Sn3TaSe8 (P2/m) | PBE+D3(BJ) | average spacing between adjacent layers 5.988 angstrom
MoW3S8 (Cm) | PBE+D3(BJ) | average spacing between adjacent layers 6.022 angstrom
SnSSe (C2/m) | PBE+D3(BJ) | average spacing between adjacent layers 5.956 angstrom
α-AuSe (C2/m) | PBE+D3(BJ) | average spacing between adjacent layers 8.236 angstrom
InSb3Te6 (Cm) | PBE+D3(BJ) | average spacing between adjacent layers 9.889 angstrom
Mo2ZrS6 (Cm) | PBE+D3(BJ) | average spacing between adjacent layers 5.823 angstrom
MoSnS4 (Cm) | PBE+D3(BJ) | average spacing between adjacent layers 5.614 angstrom
CuTe2Cl (P2_1/c) | PBE+D3(BJ) | average spacing between adjacent layers 5.287 angstrom